Crystal, Space group, System, Theory, Result
(100)-oriented Zr3GaO surface, "Cmcm, orthorhombic", 6.9 Å thin film, r²SCAN, surface energy 1.9 J/m²
In2Ga3N5, "I-4m2, tetragonal", "neutral interstitial Cu (Cu_i), calculated in a cell of 50 atoms", r²SCAN, largest shift of a host atom 0.132 Å